Relaxed structures from a DFT study of these cases:
- an N dangling bond (backed by three Ga) with S in place of the N near the interface of Al2SiO5 on GaN(0001)
- an N dangling bond (backed by three Ga) near the interface of Al2SiO5 on GaN(0001)

They can include metastable forms and reference structures, such as a clean host or a free molecule. Learned potentials proposed many of the starting structures, and made any amorphous part.

A periodic cell (Al30Ga75H3N74O76SSi15, charge +1, net moment 1 μB), relaxed in r2SCAN:
274
Lattice="11.4785 0 0 -0.4415 11.47 0 0.5053 -0.5656 23.5528" pbc="T T T"
N 7.26 8.59 0
N 0.997 10.108 0.043
N 0.439 1.666 0.068
N 2.693 3.993 0.115
N 8.105 5.557 0.066
N 10.3 7.835 0.056
N 9.416 10.859 0.067
N 4.973 6.261 0.342
Ga 8.517 0.726 0.491
Ga 5.526 1.516 0.489
Ga 7.603 3.748 0.557
Ga 9.898 6.006 0.63
Ga 6.78 6.841 0.648
Ga 3.602 7.561 0.589
Ga 5.905 9.839 0.573
Ga 2.809 10.478 0.628
Ga 2.162 2.258 0.721
Ga 10.684 3.015 0.666
Ga 4.489 4.431 0.669
Ga 1.429 5.323 0.662
Ga 0.582 8.323 0.676
Ga 8.955 9.078 0.709
Ga -0.312 11.373 0.725
N 8.497 0.689 2.474
N 5.428 1.444 2.463
N 7.617 3.744 2.523
N 5.874 9.877 2.529
N 2.298 2.194 2.626
N 10.706 2.984 2.606
N 4.517 4.482 2.614
N 1.44 5.301 2.605
N 9.841 6.04 2.578
N 6.75 6.812 2.599
N 3.626 7.569 2.567
N 0.574 8.331 2.602
N 8.962 9.097 2.626
N 2.775 10.611 2.562
N -0.327 11.374 2.639
Ga 6.744 0.185 3.174
Ga 3.666 0.929 3.182
Ga 8.927 2.467 3.186
Ga 5.862 3.22 3.189
Ga 2.75 3.997 3.238
Ga 11.154 4.769 3.237
Ga 8.067 5.521 3.206
Ga 4.966 6.288 3.197
Ga 10.284 7.817 3.246
Ga 7.181 8.597 3.227
Ga 4.11 9.347 3.203
Ga 9.367 10.893 3.23
Ga 0.532 1.694 3.27
Ga 1.89 7.064 3.267
Ga 1.014 10.113 3.256
N 6.735 0.179 5.13
N 3.646 0.93 5.143
N 8.936 2.461 5.136
N 5.849 3.225 5.136
N 4.96 6.292 5.145
N 0.548 1.692 5.205
N 2.749 3.987 5.178
N 11.154 4.76 5.174
N 8.06 5.523 5.154
N 1.88 7.063 5.2
N 10.279 7.829 5.186
N 7.171 8.594 5.168
N 4.088 9.353 5.154
N 1.002 10.12 5.194
N 9.377 10.886 5.172
Ga 11.583 -0.094 5.843
Ga 8.495 0.687 5.802
Ga 5.404 1.448 5.785
Ga 2.323 2.201 5.822
Ga 10.698 2.975 5.801
Ga 7.613 3.733 5.781
Ga 4.523 4.508 5.784
Ga 1.439 5.272 5.818
Ga 9.829 6.038 5.794
Ga 6.722 6.801 5.786
Ga 3.656 7.569 5.814
Ga 0.565 8.343 5.845
Ga 8.937 9.099 5.812
Ga 5.846 9.867 5.805
Ga 2.769 10.621 5.829
N 8.502 0.684 7.747
N 5.389 1.456 7.728
N 10.703 2.974 7.745
N 7.608 3.731 7.727
N 4.51 4.51 7.73
N 9.836 6.038 7.731
N 6.711 6.799 7.73
N 11.573 -0.101 7.801
N 2.312 2.198 7.783
N 1.44 5.276 7.756
N 3.651 7.565 7.753
N 0.572 8.357 7.792
N 8.936 9.091 7.759
N 5.834 9.867 7.753
N 2.755 10.613 7.79
Ga 8.056 5.532 8.319
Ga 6.723 0.193 8.357
Ga 3.648 0.92 8.416
Ga 0.529 1.692 8.4
Ga 8.941 2.469 8.381
Ga 5.828 3.243 8.364
Ga 2.757 4 8.394
Ga 11.155 4.757 8.367
Ga 4.949 6.281 8.407
Ga 1.894 7.06 8.403
Ga 10.279 7.823 8.38
Ga 7.161 8.58 8.38
Ga 4.077 9.329 8.441
Ga 9.354 10.865 8.433
Ga 0.996 10.135 8.484
N 8.071 5.545 10.242
N 6.714 0.22 10.279
N 8.948 2.485 10.338
N 5.814 3.259 10.306
N 11.165 4.75 10.312
N 1.895 7.057 10.334
N 10.307 7.809 10.315
N 7.147 8.569 10.32
N 3.64 0.914 10.381
N 0.504 1.685 10.362
N 2.739 4 10.358
N 4.936 6.26 10.361
N 4.072 9.302 10.393
N 9.31 10.853 10.404
N 0.98 10.165 10.498
Ga 5.405 1.462 10.938
Ga 2.287 2.201 10.885
Ga 7.596 3.788 10.851
Ga 9.829 6.034 10.858
Ga 6.715 6.776 10.894
Ga 5.846 9.883 10.921
Ga 8.445 0.708 10.968
Ga 10.698 2.999 10.975
Ga 4.501 4.504 11.03
Ga 1.433 5.297 10.952
Ga 0.58 8.319 10.963
Ga 8.915 9.018 11.02
Ga 11.484 -0.072 11.052
Ga 3.64 7.524 11.119
Ga 2.814 10.596 11.118
H 9.052 8.695 12.506
O 5.985 10.345 12.636
O 2.232 2.071 12.749
O 7.559 3.821 12.698
O 9.78 5.662 12.701
O 6.82 6.397 12.679
O 8.349 1.07 12.837
O 5.452 1.807 12.8
O 1.169 5.465 12.843
O 0.934 8.184 12.787
O 11.073 0.354 12.902
O 11.099 3.145 12.879
O 4.155 4.159 12.886
O 3.55 7.091 12.897
O 3.287 10.496 12.892
Al 7.112 2.25 13.403
Al 0.605 1.759 13.501
Al 11.138 4.822 13.469
Al 8.176 5.427 13.495
Al 3.865 2.241 13.588
Al 2.113 6.685 13.772
Al 9.495 0.162 13.898
O 8.112 10.08 14.043
Si 6.426 10.065 14.124
Si 0.525 8.839 14.215
Al 6.34 7.039 14.285
Si 4.248 4.776 14.41
O 1.309 10.232 14.444
Si 2.847 10.825 14.387
O 10.471 8.918 14.534
O 8.12 7.036 14.607
O 5.91 8.636 14.647
O 3.458 0.926 14.689
O 5.517 5.613 14.844
O 8.692 4.471 14.877
Al 8.809 8.631 14.884
O 2.893 5.493 15.04
O 7.134 2.322 15.08
O 4.081 3.264 15.107
O 1.124 7.55 15.106
O 6.456 -0.309 15.206
O 0.754 1.67 15.172
O 11.171 5.219 15.244
O 9.714 0.699 15.495
O 3.515 10.277 15.842
Si 9.738 4.727 15.997
Al 11.541 6.733 16.439
O 8.548 9.175 16.474
Al 0.983 0.757 16.555
Si 6.649 2.407 16.556
Al 5.546 -0.35 16.66
Al 3.538 2.353 16.66
O 5.265 1.512 16.839
O 10.071 3.331 16.807
O 1.729 3.471 16.852
Al 2.717 5.003 16.871
O 9.689 6.088 16.926
O 0.695 10.514 16.877
Al 9.452 1.356 17.02
O 6.539 3.884 17.137
O 2.618 0.936 17.28
O 1.438 6.146 17.404
Al 2.586 10.608 17.377
O 3.864 6.578 17.47
O 6.742 6.811 17.536
O 11.106 8.094 17.462
O 7.745 1.638 17.568
Al 11.69 3.214 17.629
O 3.915 3.837 17.706
O 11.28 1.373 17.874
Si 8.117 9.697 17.887
O 6.513 10.172 17.864
Si 0.344 9.381 18.002
O 9.353 -0.297 18.241
Al 8.44 6.748 18.158
Si 5.305 6.893 18.216
O 1.989 9.018 18.191
O 4.143 10.782 18.211
Al 2.436 7.291 18.381
Al 5.475 4.018 18.481
O 8.389 8.416 18.872
O 11.33 4.163 19.041
O 4.888 8.2 19.082
Al 5.311 9.902 19.145
O 11.209 10.18 19.229
Al 10.727 0.15 19.265
O 8.808 5.331 19.253
O 5.371 5.606 19.301
Al 7.577 1.88 19.434
O 9.23 2.585 19.409
Si 9.808 4.137 19.61
O 6.229 2.973 19.655
O 2.231 6.91 20.008
O 7.311 0.299 20.17
O 10.687 0.932 20.908
Al 5.646 6.007 20.998
O 5.448 9.981 20.959
O 10.211 3.873 21.242
O 1.696 -0.403 21.292
O 1.437 2.567 21.334
O 2.372 4.715 21.333
O 9.44 7.231 21.29
O 6.372 7.551 21.255
O 8.117 9.818 21.334
O 7.738 2.371 21.367
O 4.639 2.714 21.398
O 0.273 8.621 21.429
O 2.96 9.027 21.373
Si 6.844 10.784 21.449
Al 9.484 2.218 21.535
O 0.412 6.053 21.474
Si 2.435 6.344 21.495
Si 6.233 3.083 21.551
Al 0.519 4.237 21.603
O 4.119 6.655 21.589
Al 7.987 8.109 21.635
Al 4.632 8.47 21.63
O 6.457 4.689 21.67
Al 0.834 0.987 21.759
Al 3.072 3.193 21.819
Si 1.538 9.583 21.816
Si 10.921 7.3 21.856
H 8.59 5.027 22.599
H 9.923 10.222 22.6
S 4.091 0.37 23.077
N 7.255 -0.363 23.236
N 9.485 1.949 23.43
N 6.341 2.74 23.443
N 2.338 6.537 23.386
N 11.714 4.18 23.529
N 4.678 8.723 23.526

A periodic cell (Al30Ga75H3N74O76SSi15, charge +1, net moment 1 μB), relaxed in r2SCAN:
274
Lattice="11.4785 0 0 -0.4415 11.47 0 0.5053 -0.5656 23.5528" pbc="T T T"
N 7.233 8.609 0.037
N 0.967 10.116 0.035
N 0.422 1.673 0.067
N 2.674 4.007 0.103
N 8.087 5.575 0.088
N 10.269 7.849 0.061
N 9.389 10.868 0.074
Ga 8.486 0.727 0.493
Ga 5.504 1.544 0.478
Ga 3.639 7.511 0.517
Ga 7.595 3.766 0.556
Ga 4.501 4.517 0.569
Ga 1.398 5.331 0.633
Ga 9.877 6.018 0.613
Ga 6.695 6.833 0.615
Ga 5.852 9.838 0.552
Ga 2.795 10.457 0.571
Ga 2.149 2.277 0.701
Ga 10.663 3.023 0.653
Ga 0.563 8.326 0.654
Ga 8.929 9.084 0.716
Ga -0.333 11.38 0.715
N 8.479 0.694 2.48
N 5.41 1.458 2.455
N 7.604 3.751 2.524
N 4.51 4.502 2.548
N 3.617 7.559 2.522
N 5.849 9.887 2.522
N 2.76 10.616 2.527
N 2.285 2.201 2.611
N 10.69 2.989 2.602
N 1.423 5.304 2.588
N 9.828 6.047 2.576
N 6.722 6.816 2.579
N 0.562 8.336 2.59
N 8.947 9.104 2.636
N -0.343 11.382 2.635
Ga 6.723 0.191 3.16
Ga 3.651 0.929 3.156
Ga 8.912 2.473 3.178
Ga 5.838 3.24 3.16
Ga 2.752 4.008 3.194
Ga 11.141 4.774 3.222
Ga 8.048 5.536 3.184
Ga 4.949 6.29 3.168
Ga 1.886 7.068 3.234
Ga 10.274 7.822 3.234
Ga 7.158 8.598 3.2
Ga 4.087 9.339 3.165
Ga 1.005 10.118 3.231
Ga 9.353 10.9 3.224
Ga 0.522 1.702 3.255
N 6.722 0.188 5.122
N 3.635 0.935 5.126
N 8.925 2.469 5.134
N 5.835 3.236 5.118
N 8.05 5.532 5.144
N 4.949 6.295 5.128
N 4.074 9.355 5.13
N 0.539 1.699 5.197
N 2.744 3.994 5.151
N 11.145 4.765 5.167
N 1.872 7.068 5.179
N 10.271 7.835 5.181
N 7.159 8.599 5.154
N 0.993 10.126 5.178
N 9.367 10.895 5.17
Ga 11.576 -0.086 5.83
Ga 8.483 0.696 5.792
Ga 5.39 1.46 5.769
Ga 2.316 2.211 5.805
Ga 10.688 2.983 5.792
Ga 7.598 3.743 5.767
Ga 4.511 4.516 5.771
Ga 1.433 5.277 5.798
Ga 9.818 6.045 5.782
Ga 6.707 6.808 5.769
Ga 3.645 7.574 5.795
Ga 0.558 8.349 5.829
Ga 8.925 9.106 5.796
Ga 5.829 9.874 5.782
Ga 2.759 10.627 5.81
N 8.499 0.691 7.739
N 5.382 1.465 7.717
N 10.699 2.98 7.739
N 7.602 3.736 7.719
N 4.505 4.515 7.722
N 1.439 5.277 7.743
N 9.834 6.042 7.724
N 6.706 6.801 7.72
N 3.648 7.566 7.739
N 8.933 9.097 7.749
N 5.828 9.872 7.735
N 11.571 -0.094 7.793
N 2.31 2.205 7.774
N 0.571 8.36 7.782
N 2.752 10.618 7.775
Ga 6.719 0.2 8.342
Ga 8.054 5.536 8.313
Ga 3.645 0.923 8.411
Ga 0.528 1.699 8.396
Ga 8.939 2.476 8.377
Ga 5.823 3.249 8.362
Ga 2.756 4.005 8.395
Ga 11.156 4.761 8.364
Ga 4.946 6.282 8.405
Ga 1.893 7.057 8.394
Ga 10.276 7.827 8.368
Ga 7.156 8.585 8.361
Ga 4.073 9.33 8.426
Ga 9.352 10.873 8.424
Ga 0.997 10.141 8.475
N 8.075 5.55 10.236
N 6.712 0.228 10.263
N 8.949 2.492 10.335
N 5.814 3.267 10.306
N 11.17 4.756 10.311
N 1.899 7.054 10.323
N 10.309 7.813 10.307
N 7.148 8.571 10.302
N 3.64 0.914 10.378
N 0.505 1.693 10.356
N 2.744 4.006 10.361
N 4.94 6.261 10.36
N 4.072 9.299 10.376
N 9.312 10.86 10.4
N 0.983 10.172 10.486
Ga 5.404 1.468 10.939
Ga 2.289 2.206 10.889
Ga 7.597 3.796 10.855
Ga 9.832 6.038 10.863
Ga 6.718 6.78 10.896
Ga 5.842 9.888 10.898
Ga 8.439 0.717 10.966
Ga 10.7 3.006 10.983
Ga 1.435 5.301 10.969
Ga 0.586 8.325 10.95
Ga 8.91 9.028 11
Ga 11.489 -0.062 11.053
Ga 4.501 4.509 11.054
Ga 3.639 7.526 11.12
Ga 2.818 10.593 11.122
H 9.038 8.675 12.484
O 6.02 10.35 12.606
O 2.236 2.089 12.747
O 7.57 3.832 12.7
O 9.794 5.676 12.704
O 6.845 6.411 12.679
O 8.35 1.083 12.832
O 5.457 1.814 12.794
O 0.96 8.181 12.752
O 11.088 0.372 12.901
O 11.103 3.156 12.882
O 4.164 4.161 12.917
O 1.189 5.451 12.865
O 3.571 7.075 12.893
O 3.318 10.426 12.882
Al 7.113 2.261 13.411
Al 0.618 1.777 13.516
Al 11.141 4.83 13.495
Al 8.192 5.428 13.512
Al 3.868 2.235 13.606
Al 2.161 6.648 13.802
Al 9.508 0.182 13.888
O 8.142 10.084 14.008
Si 6.452 10.077 14.1
Si 0.553 8.82 14.182
Al 6.353 7.043 14.288
O 1.336 10.206 14.431
Si 2.877 10.789 14.378
Si 4.285 4.758 14.454
O 10.492 8.887 14.466
O 3.462 0.887 14.64
O 8.129 7.036 14.622
O 5.934 8.65 14.622
O 5.571 5.592 14.846
O 8.764 4.47 14.874
Al 8.841 8.63 14.864
O 7.107 2.405 15.08
O 4.092 3.245 15.138
O 2.958 5.51 15.103
O 1.157 7.539 15.078
O 6.481 -0.279 15.161
O 0.785 1.727 15.189
O 11.2 5.242 15.267
O 9.727 0.756 15.467
O 3.557 10.273 15.84
Si 9.767 4.753 16.032
Al 0.098 6.752 16.431
O 8.623 9.254 16.423
Al 1.065 0.829 16.576
Si 6.673 2.444 16.576
Al 5.614 -0.37 16.652
O 5.308 1.523 16.844
Al 3.629 2.401 16.755
O 10.112 3.37 16.863
O 9.695 6.117 16.947
O 0.76 10.581 16.865
Al 9.498 1.38 17.014
O 1.773 3.512 16.968
Al 2.78 5.046 16.972
O 6.601 3.898 17.217
O 2.691 0.979 17.301
O 1.462 6.183 17.417
O 11.152 8.154 17.384
Al 2.654 10.637 17.388
O 7.777 1.612 17.522
Al 0.242 3.246 17.715
O 3.89 6.608 17.691
O 6.708 6.796 17.73
O 4.006 3.884 17.755
Si 8.146 9.714 17.841
O 6.53 10.135 17.766
O 11.314 1.394 17.885
Si 0.383 9.426 17.96
O 9.359 -0.266 18.243
Al 8.433 6.741 18.223
O 2.019 9.059 18.187
O 4.208 10.807 18.214
Al 2.409 7.331 18.441
Si 5.318 6.9 18.52
Al 5.559 4.08 18.595
O 8.444 8.45 18.824
O 11.328 4.104 19.177
Al 5.435 10.061 19.217
O 11.227 10.19 19.196
Al 10.751 0.154 19.258
O 8.835 5.313 19.255
O 4.946 8.3 19.283
Al 7.561 1.724 19.381
O 9.179 2.544 19.43
O 5.388 5.584 19.549
O 6.24 2.836 19.642
Si 9.761 4.092 19.658
O 7.095 0.09 19.973
O 2.055 6.966 20.043
O 10.678 0.91 20.909
O 5.372 10.001 21.076
O 1.673 -0.404 21.285
O 7.683 1.997 21.344
O 1.43 2.565 21.319
O 10.115 3.817 21.291
O 2.283 4.742 21.311
O 9.366 7.281 21.298
O 6.344 7.491 21.337
O 8.053 9.848 21.334
O 4.665 2.989 21.396
O 0.209 8.635 21.441
O 2.913 9.015 21.376
Al 9.445 2.148 21.542
Si 6.315 3.033 21.484
O 6.851 4.555 21.481
Al 5.682 5.856 21.473
O 0.258 6.024 21.467
Si 2.412 6.365 21.485
O 4.05 6.657 21.498
Al 4.611 8.416 21.496
Si 6.767 10.795 21.468
Al 0.451 4.239 21.553
Al 7.92 8.132 21.68
Al 0.829 0.992 21.756
Al 3.042 3.25 21.802
Si 1.497 9.575 21.802
Si 10.851 7.309 21.85
H 8.537 5.016 22.619
H 9.9 10.225 22.607
S 4.074 0.395 23.051
N 7.225 -0.347 23.251
N 9.462 1.945 23.441
N 6.356 2.747 23.407
N 2.308 6.536 23.369
N 11.685 4.178 23.516
N 5.486 5.701 23.512
N 4.647 8.702 23.483

A periodic cell (Al30Ga75H3N74O76SSi15, charge +2), relaxed in r2SCAN:
274
Lattice="11.4785 0 0 -0.4415 11.47 0 0.5053 -0.5656 23.5528" pbc="T T T"
N 7.257 8.591 0.006
N 0.993 10.11 0.043
N 0.437 1.669 0.07
N 2.691 3.996 0.119
N 8.101 5.563 0.074
N 10.299 7.838 0.058
N 9.413 10.862 0.068
N 4.974 6.26 0.32
Ga 8.516 0.73 0.487
Ga 5.523 1.519 0.485
Ga 7.604 3.75 0.556
Ga 9.896 6.01 0.629
Ga 6.763 6.841 0.64
Ga 3.61 7.552 0.572
Ga 5.902 9.844 0.566
Ga 2.806 10.479 0.621
Ga 2.161 2.259 0.718
Ga 10.682 3.018 0.663
Ga 4.488 4.449 0.658
Ga 1.424 5.325 0.659
Ga 0.581 8.326 0.675
Ga 8.953 9.081 0.708
Ga -0.314 11.376 0.722
N 8.496 0.693 2.473
N 5.426 1.448 2.462
N 7.617 3.747 2.525
N 5.872 9.882 2.528
N 2.297 2.195 2.624
N 10.705 2.987 2.606
N 4.516 4.488 2.619
N 1.437 5.302 2.606
N 9.839 6.043 2.58
N 6.745 6.815 2.608
N 3.63 7.568 2.57
N 0.573 8.333 2.603
N 8.961 9.101 2.627
N 2.773 10.613 2.559
N -0.328 11.376 2.639
Ga 6.744 0.19 3.169
Ga 3.665 0.931 3.177
Ga 8.928 2.468 3.183
Ga 5.864 3.22 3.183
Ga 2.743 3.996 3.231
Ga 11.151 4.77 3.234
Ga 8.069 5.522 3.201
Ga 4.965 6.291 3.198
Ga 10.282 7.82 3.243
Ga 7.18 8.606 3.22
Ga 4.11 9.354 3.195
Ga 9.367 10.898 3.226
Ga 0.531 1.696 3.266
Ga 1.884 7.064 3.26
Ga 1.013 10.116 3.252
N 6.733 0.182 5.127
N 3.645 0.931 5.14
N 8.934 2.464 5.135
N 5.846 3.228 5.133
N 4.959 6.293 5.149
N 4.087 9.353 5.149
N 0.547 1.694 5.203
N 2.75 3.989 5.175
N 11.152 4.763 5.175
N 8.057 5.529 5.155
N 1.88 7.065 5.197
N 10.278 7.832 5.186
N 7.17 8.595 5.165
N 1.001 10.121 5.192
N 9.375 10.889 5.171
Ga 11.582 -0.09 5.838
Ga 8.494 0.691 5.797
Ga 5.401 1.45 5.782
Ga 2.321 2.201 5.819
Ga 10.696 2.977 5.798
Ga 7.611 3.736 5.778
Ga 4.521 4.509 5.785
Ga 1.437 5.273 5.814
Ga 9.828 6.042 5.792
Ga 6.719 6.804 5.786
Ga 3.654 7.572 5.813
Ga 0.563 8.347 5.842
Ga 8.937 9.103 5.806
Ga 5.843 9.871 5.798
Ga 2.766 10.624 5.825
N 8.502 0.685 7.743
N 5.389 1.456 7.725
N 10.702 2.974 7.742
N 7.607 3.732 7.725
N 4.509 4.51 7.73
N 9.835 6.039 7.732
N 6.71 6.8 7.732
N 5.833 9.866 7.748
N 11.574 -0.101 7.798
N 2.312 2.198 7.781
N 1.441 5.275 7.753
N 3.65 7.565 7.752
N 0.571 8.355 7.791
N 8.935 9.091 7.758
N 2.755 10.613 7.786
Ga 8.055 5.531 8.32
Ga 6.724 0.195 8.353
Ga 3.648 0.919 8.416
Ga 0.53 1.693 8.399
Ga 8.942 2.47 8.38
Ga 5.827 3.243 8.365
Ga 2.757 3.999 8.397
Ga 11.156 4.755 8.367
Ga 4.947 6.279 8.41
Ga 1.894 7.056 8.404
Ga 10.278 7.824 8.377
Ga 7.16 8.582 8.376
Ga 4.076 9.328 8.439
Ga 9.356 10.87 8.425
Ga 0.998 10.136 8.483
N 8.071 5.543 10.241
N 6.714 0.22 10.275
N 8.948 2.485 10.336
N 5.814 3.259 10.305
N 11.166 4.749 10.31
N 1.895 7.053 10.331
N 10.307 7.807 10.32
N 7.148 8.568 10.32
N 3.64 0.911 10.379
N 0.504 1.685 10.358
N 2.739 3.999 10.358
N 4.937 6.258 10.361
N 4.072 9.298 10.389
N 9.311 10.854 10.397
N 0.981 10.163 10.494
Ga 5.403 1.462 10.94
Ga 2.286 2.2 10.887
Ga 7.594 3.787 10.855
Ga 9.829 6.029 10.864
Ga 6.714 6.772 10.9
Ga 5.84 9.884 10.919
Ga 8.443 0.71 10.967
Ga 10.698 2.998 10.979
Ga 4.499 4.503 11.039
Ga 1.432 5.295 10.96
Ga 0.585 8.319 10.966
Ga 8.912 9.028 11.003
Ga 11.486 -0.071 11.052
Ga 3.638 7.522 11.123
Ga 2.813 10.594 11.122
H 9.057 8.709 12.497
O 5.993 10.34 12.633
O 2.231 2.068 12.747
O 7.56 3.816 12.699
O 9.782 5.66 12.703
O 6.826 6.395 12.681
O 8.351 1.063 12.833
O 5.455 1.802 12.798
O 1.169 5.457 12.847
O 0.939 8.177 12.781
O 11.075 0.352 12.897
O 11.098 3.142 12.878
O 4.156 4.152 12.89
O 3.551 7.082 12.896
O 3.297 10.472 12.889
Al 7.115 2.245 13.406
Al 0.606 1.756 13.502
Al 11.137 4.817 13.478
Al 8.178 5.421 13.501
Al 3.865 2.233 13.592
Al 2.12 6.672 13.78
Al 9.5 0.156 13.892
O 8.117 10.066 14.03
Si 6.427 10.057 14.124
Si 0.527 8.83 14.209
Al 6.341 7.031 14.291
Si 4.253 4.765 14.418
O 1.313 10.221 14.437
Si 2.851 10.81 14.385
O 10.469 8.91 14.51
O 8.121 7.03 14.61
O 5.908 8.63 14.642
O 3.455 0.911 14.676
O 5.526 5.6 14.843
O 8.706 4.462 14.875
Al 8.815 8.621 14.891
O 2.901 5.487 15.047
O 7.14 2.321 15.082
O 4.082 3.253 15.112
O 1.124 7.542 15.101
O 6.466 -0.314 15.203
O 0.744 1.67 15.175
O 11.176 5.214 15.25
O 9.715 0.692 15.489
O 3.522 10.27 15.839
Si 9.742 4.722 16.004
Al 11.544 6.729 16.441
O 8.549 9.187 16.468
Al 0.996 0.765 16.562
Si 6.657 2.408 16.558
Al 5.555 -0.354 16.66
Al 3.552 2.357 16.678
O 5.274 1.511 16.84
O 10.074 3.328 16.818
O 1.733 3.469 16.867
Al 2.72 5.003 16.881
O 9.688 6.085 16.93
O 0.702 10.521 16.872
Al 9.461 1.352 17.02
O 6.548 3.884 17.142
O 2.63 0.938 17.28
O 1.44 6.146 17.408
O 11.107 8.101 17.445
Al 2.593 10.607 17.375
O 3.867 6.58 17.483
O 6.739 6.811 17.544
O 7.754 1.639 17.568
Al 11.693 3.216 17.645
O 3.926 3.842 17.713
O 11.284 1.373 17.878
Si 8.119 9.7 17.886
O 6.514 10.172 17.859
Si 0.346 9.384 17.993
O 9.357 -0.295 18.24
Al 8.438 6.746 18.162
Si 5.306 6.897 18.233
O 1.991 9.019 18.186
O 4.147 10.782 18.209
Al 2.437 7.295 18.381
Al 5.486 4.028 18.487
O 8.393 8.418 18.868
O 11.328 4.163 19.058
O 4.892 8.205 19.098
Al 5.316 9.91 19.149
O 11.213 10.177 19.225
Al 10.732 0.146 19.267
O 8.803 5.332 19.258
O 5.376 5.609 19.318
Al 7.578 1.872 19.43
O 9.226 2.587 19.429
Si 9.803 4.141 19.62
O 6.237 2.976 19.663
O 2.224 6.916 20.009
O 7.302 0.29 20.159
O 10.685 0.931 20.91
Al 5.639 6.005 21.021
O 5.444 9.985 20.965
O 1.694 -0.399 21.292
O 1.433 2.57 21.337
O 10.202 3.881 21.253
O 2.367 4.718 21.334
O 9.436 7.228 21.295
O 6.367 7.549 21.267
O 8.113 9.818 21.338
O 7.728 2.345 21.38
O 4.637 2.723 21.401
O 0.266 8.627 21.431
O 2.954 9.03 21.375
Si 6.841 10.784 21.448
Al 9.481 2.218 21.53
Si 6.232 3.074 21.546
O 0.417 6.06 21.48
Si 2.419 6.346 21.496
Al 0.514 4.238 21.599
O 4.105 6.66 21.585
Al 7.984 8.109 21.636
Al 4.626 8.473 21.622
O 6.475 4.682 21.665
Al 0.831 0.99 21.759
Al 3.067 3.196 21.819
Si 1.533 9.587 21.814
Si 10.917 7.305 21.858
H 8.586 5.034 22.607
H 9.92 10.225 22.601
S 4.089 0.373 23.074
N 7.253 -0.36 23.237
N 9.484 1.953 23.431
N 2.336 6.538 23.392
N 6.34 2.747 23.45
N 11.71 4.183 23.53
N 4.674 8.723 23.526
